Simulation summary

- bare cubic TaN(100), distorted, reaction MoO2(acac)2 → C10H13MoO6* + H* (by C-H scission, with the H going to the surface's N; MoO2(acac)2 = bis(acetylacetonato)dioxomolybdenum), 1.54 nm² cell: RPBE//r2SCAN+rVV10 (remark: r2SCAN+rVV10 missed its lab check on barriers; a structure isn't fully relaxed; crowded by its periodic images; its electronic state is in doubt; other bonds change too; the adsorbed molecule has a nearly broken bond; the ideal slab's distortion is peculiar to this cell) activation barrier (from the adsorbed state) 1.23 eV
- bare copper(111), AlCl3 adsorbed on a full inhibitor layer of aniline (bound by aniline → C6H6N* + ½ H2; 5.4 per nm²), supercell area 1.48 nm², p_gas = 10 Pa: transition-state theory on r2SCAN+rVV10 (remark: not checked against measurements; with estimated vibrations) log10 of the equilibrium fractional coverage by the intact molecule, ignoring reactions (250 °C) -4.7
- methylated amorphous SiO2 (a model of SiOCH), with 2.8 Si-CH3 and 1.4 OH per nm², carrying the product of O-H* + Mo(PhEt)2 → O-Mo(PhEt)(PhEt·H)*, reaction Mo(PhEt)(PhEt·H)* + H2 → MoH(PhEt)* + PhEt·H2, 1.45 nm² supercell: HSE06-D3(BJ)//r2SCAN+rVV10 (remark: not checked against measurements; a lower path may exist; one patch of a glass that a learned potential made; the precursor's own reaction is doubtful; the slab may have a lower form) activation barrier (from the adsorbed state) 0.96 eV, transition-state energy (relative to the separated reactants) 0.87 eV
- bare Mo(110), reaction [C7H5O2]* + MoCl5 → Cl* + [C7H5O2]MoCl4* at a full inhibitor layer of benzoic acid (bound by PhCOOH → C7H5O2* + ½ H2; 2.0 per nm²), 1.54 nm² cell, gas at 10 Pa: transition-state theory on optB88-vdW//r2SCAN+rVV10 (remark: not checked against measurements; a higher saddle may lie on the way; no saddle was found; the product can fall back, so it assumes a further step that takes 1 s; the products lie above the transition state; with estimated vibrations) log10 of the net rate per site in s⁻¹, ignoring competing reactions (250 °C) -3.6, log10 of the net rate per site in s⁻¹, ignoring competing reactions (400 °C) -2.8, log10 of the net rate per site in s⁻¹, ignoring competing reactions (550 °C) -4.0
- Cu2O(100) with 5.6 bridging OH per nm² (a model of copper's native oxide), carrying the product of O-H* + MoO2(acac)2 → O-MoO2(acac)* + Hacac, reaction MoO2(acac)* + H2 → MoHO(OH)(acac)*, 1.43 nm² supercell: optB88-vdW//r2SCAN+rVV10 (remark: not checked against measurements; the precursor's own reaction is doubtful) activation barrier (from the adsorbed state) 1.36 eV, transition-state energy (relative to the separated reactants) 1.24 eV, reaction energy (from the separated reactants to the adsorbed products) 0.31 eV
- hydroxylated m-ZrO2(-111) with 4.5 bridging OH/nm², reaction Ru(acac)3 → Ru(acac)2* + acac* (Ru(acac)3 = tris(acetylacetonato)ruthenium), 1.33 nm² supercell: optB88-vdW//r2SCAN+rVV10 (remark: r2SCAN+rVV10 missed its lab check on barriers; a lower, reacted state exists) activation barrier (from the adsorbed state) 0.87 eV
- a-HfO2 with a surface OH coverage of 6.7 per nm², reaction O-H* + Hf(MeCp)2Me(OMe) → O-Hf(MeCp)2(OMe)* + CH4 (Hf(MeCp)2Me(OMe) = methoxo(methyl)bis(methylcyclopentadienyl)hafnium) at a full inhibitor layer of ethanol (bound by EtOH + OH* → C2H5O* + H2O; 5.9 per nm²), 1.19 nm² supercell: HSE06-D3(BJ)//r2SCAN+rVV10 (remark: not checked against measurements; a higher saddle may lie on the way; a surface atom is drawn up, over an unknown barrier; an unconfirmed saddle; one patch of a glass that a learned potential made) transition-state energy (relative to the separated reactants) 2.65 eV, activation barrier (from the adsorbed state) 3.56 eV, shift of the transition-state energy by the inhibitor (inhibited less uninhibited surface, each at its best site) 3.31 eV
- pristine (100) surface of TiN, reaction MoCl5 → MoCl4* + Cl* at a full inhibitor layer of acetone (bound by acetone → C3H5O* + ½ H2; 3.4 per nm²), 1.78 nm² supercell: r2SCAN+rVV10 (remark: not checked against measurements) reaction energy (from the separated reactants to the adsorbed products) -3.64 eV
- amorphous Al2O3 with 7.2 OH per nm², reaction O-H* + MoO2(acac)2 → O-MoO2(acac)* + Hacac (MoO2(acac)2 = bis(acetylacetonato)dioxomolybdenum) at a full inhibitor layer of acetic acid (bound by AcOH + OH* → C2H3O2* + H2O; 5.4 per nm²), less one molecule per cell,, 1.11 nm² cell, gas at 10 Pa: transition-state theory on optB88-vdW//r2SCAN+rVV10 (remark: not checked against measurements; one patch of a glass that a learned potential made; the inhibitors move aside, over an unknown barrier; the reference layer relaxed to a lower form; the slab has a lower form; with estimated vibrations) log10 of the net rate per site in s⁻¹, ignoring competing reactions (150 °C) -18.8, log10 of the net rate per site in s⁻¹, ignoring competing reactions (250 °C) -14.8, log10 of the net rate per site in s⁻¹, ignoring competing reactions (350 °C) -13.1
- bare W(110), reaction MoCl5 → MoCl4* + Cl* at a full inhibitor layer of butanal (bound by butanal → C4H7O* + ½ H2; 4.0 per nm²), less one molecule per cell,, 1.48 nm² cell, gas at 10 Pa: transition-state theory on r2SCAN+rVV10 (remark: not checked against measurements; other bonds change too; the inhibitors move aside, over an unknown barrier; with estimated vibrations) Arrhenius activation energy of the reaction from the adsorbed state (400 °C) 0.84 eV, log10 of the prefactor of the reaction from the adsorbed state in s⁻¹ (400 °C) 13.2, log10 of the rate constant of the reaction from the adsorbed state in s⁻¹ (400 °C) 6.9, log10 of the reverse rate constant in s⁻¹ (400 °C) 12.4, log10 of the forward rate per site in s⁻¹, ignoring the reverse reaction (400 °C) 4.1
- bare cobalt(0001), reaction [C2H3O2]* + HfCl4 → Cl* + [C2H3O2]HfCl3* at a full inhibitor layer of acetic acid (bound by AcOH → C2H3O2* + ½ H2; 6.8 per nm²), supercell area 1.47 nm², p_gas = 10 Pa: transition-state theory on optB88-vdW//r2SCAN+rVV10 (remark: not checked against measurements; from a constrained structure, not a true saddle; the top may be a constrained point on the way into the layer; with estimated vibrations) log10 of the reverse rate constant in s⁻¹ (250 °C) 6.3
- NH2/H-terminated Si(100)-(2×1) (one of each per dimer, all NH2 on the same side of the dimer row), reaction Si-H* + Ru(tmm)(CO)3 → Si-Ru(CO)3(tmm·H)* (Ru(tmm)(CO)3 = tricarbonyl(trimethylenemethane)ruthenium), supercell area 1.18 nm², p_gas = 10 Pa: transition-state theory on ωB97M-V//r2SCAN+rVV10 (remark: r2SCAN+rVV10 missed its lab check on sticking probabilities; from a constrained structure, not a true saddle; the product can fall back, so it assumes a further step that takes 1 s; with estimated vibrations) log10 of the net rate per site in s⁻¹, ignoring competing reactions (150 °C) -20.6, log10 of the net rate per site in s⁻¹, ignoring competing reactions (250 °C) -17.0, log10 of the net rate per site in s⁻¹, ignoring competing reactions (350 °C) -14.4, log10 of the net rate per site in s⁻¹, ignoring competing reactions (450 °C) -12.6
- β-Si3N4(0001) with 6.0 OH and 6.0 NH per nm², carrying the product of O-H* + Ru(EtCp)(dmpd) → O-Ru(EtCp)* + Hdmpd, reaction Ru(EtCp)* + H2 → RuH* + EtCpH, 1.50 nm² supercell: HSE06-D3(BJ)//r2SCAN+rVV10 (remark: not checked against measurements; the reference surface relaxed to a lower form; the slab has a lower form) reaction energy (from the separated reactants to the adsorbed products) 0.17 eV
- OH-terminated wz-CoO(0001), 5.7 bridge-bonded OH per nm², a model for cobalt's native oxide, reaction Ru(tmm)(CO)3 → C7H5O3Ru* + H* (by C-H scission; Ru(tmm)(CO)3 = tricarbonyl(trimethylenemethane)ruthenium) at a full inhibitor layer of ethanol (bound by EtOH + OH* → C2H5O* + H2O; 5.7 per nm²), supercell area 1.40 nm², p_gas = 10 Pa: transition-state theory on rev-vdW-DF2//r2SCAN+rVV10 (remark: not checked against measurements; an unconfirmed saddle; the inhibitors move aside, over an unknown barrier; this method nearly closes the oxide's gap; with estimated vibrations) Arrhenius activation energy of the reaction from the adsorbed state (250 °C) 2.80 eV, log10 of the rate constant of the reaction from the adsorbed state in s⁻¹ (250 °C) -14.0, log10 of the forward rate per site in s⁻¹, ignoring the reverse reaction (250 °C) -26.7
- bare ruthenium(0001), reaction HfCp(NMe2)3 → Hf(C5H5)(NMe2)2* + NMe2* (HfCp(NMe2)3 = (cyclopentadienyl)tris(dimethylamido)hafnium) at a full inhibitor layer of butyltrihydroxysilane (bound by Si(nBu)(OH)3 → SiC4H11O3* + ½ H2; 5.1 per nm²), 1.57 nm² supercell: r2SCAN+rVV10 (remark: not checked against measurements; a surface atom is drawn up, over an unknown barrier; from a constrained structure, not a true saddle) transition-state energy (relative to the separated reactants) 5.33 eV, activation barrier (from the adsorbed state) 6.04 eV, shift of the transition-state energy by the inhibitor (inhibited less uninhibited surface, each at its best site) 7.81 eV